Calculated properties

According to GGA-PBEsol, the (11-20) face of CaGa2As2 [#166] (t_film = 6.1 Å) (remark: doubtful: it includes the strain energy of another functional's geometry) has a surface energy of 0.90 J/m². At the GGA-PBEsol level, a (111) film of MgAg3 (about 9 Å thick, with Li for the outermost Ag) shows a mean distance to the nearest neighbour of 2.777 Å, a height between the outermost atoms of 7.056 Å and a distance from a replaced site to the nearest atom of the rest of the film of 2.762 Å. At the MACE-MPA-0 (machine-learned potential) level, Va_Se^{0} (site 2 of 3) in ordered ZnTe0.25Se0.75 [#160] (32-atom supercell, referenced to the pure elements) shows a defect formation energy of 3.48 eV. At the GGA-PBEsol level, the (100) face of AgSi4 [#69] (t_film = 7.4 Å) (remark: doubtful) shows a density of states at the Fermi level of 0.248 states/eV per atom. According to GGA-PBE, the (11-20) face of TaWN2 [#187] (t_film = 5.8 Å) (remark: doubtful: it includes the strain energy of another functional's geometry) has a surface energy of 2.37 J/m². According to DFT-LDA, a sheet of 1T-HfSe2 (3-layer) has an ionization potential of 5.55 eV. According to r2SCAN+D3(BJ), a sheet of monoclinic GaTe [C2/m] (2 layers) has an ionization potential of 5.05 eV. In experiments on GaTe (C2/m), the ionisation energy is 4.95 eV. According to PBE+D3(BJ), Br_S in 2H-WS2 (25% Br-doped, under +2.4% (0001) epitaxial strain) has a lattice constant a of 3.229 Å, a lattice constant c of 12.61 Å, a mean distance from the doped site to its 3 nearest neighbours of 2.704 Å and a change in volume per atom of 4.753 %. According to GGA-PBEsol, the (100) face of ordered RuGe0.5Si0.5 [#4] (t_film = 4.8 Å) has a surface energy of 1.98 J/m². At the GGA-PBEsol level, ordered Ga0.5Al0.5As0.75P0.25 [#6] shows a volume of 22.1 Å³ per atom. At the GGA-PBE level, Sr substituting for Ba (site 1 of 2) in Ba3HfZr2O9 [P4/mmm] (1 in 6) shows a lattice constant a of 4.206 Å, a lattice constant c of 12.66 Å, a mean distance from the doped site to its 12 nearest neighbours of 2.960 Å and a change in volume per atom of -1.003 %. According to GGA-PBE, Al_Sn in ordered MgSn0.5Si0.5N2 [#82] (1/4 substitution) has a lattice constant a of 4.721 Å, a lattice constant c of 8.771 Å, a mean distance from the doped site to its 4 nearest neighbours of 1.918 Å and a change in volume per atom of -2.066 %. At the revTPSS level, TaZrTi2Si4 [#6] shows a density of states within about 0.4 eV of the Fermi level of 0.407 states/eV per atom. At the PBEsol+D3 level, the (110) face of Cu4OSe [#215] (t_film = 9.9 Å) shows a work function of 4.91 eV. At the GFN1-xTB (tight binding) level, CSi5 [#12] shows a density of states within about 0.4 eV of the Fermi level of 0.140 states/eV per atom, a shear modulus (Hill average) of 54.71 GPa, a Young's modulus (Hill average) of 141.3 GPa, a Poisson's ratio (Hill average) of 0.291, a Vickers hardness (empirical estimate) of 8.261 GPa and a longitudinal speed of sound in a polycrystal of 8.825 km/s. At the GGA-PBE level, the (110) surface of PbBi [P4/mmm] (5.0 Å film) shows a surface energy of 0.23 J/m².